First-principles data

When bismuth oxyselenide (Bi2O2Se) (C2/c) is calculated with r2SCAN+rVV10 (remark: without LO-TO splitting), the highest zone-center phonon is 489 cm-1. When MgMnTeO6 (P-31c) is calculated with r2SCAN+U (remark: without LO-TO splitting), the highest zone-center phonon is 732 cm-1. We ran r²SCAN on double perovskite Sr2AlTaO6 (Fm-3m) (remark: without LO-TO splitting) and found that its highest zone-center phonon is 868 cm-1. We ran r²SCAN on Ca3Ga2P4 (C2/c) (remark: without LO-TO splitting) and found that its highest zone-center phonon is 377 cm-1.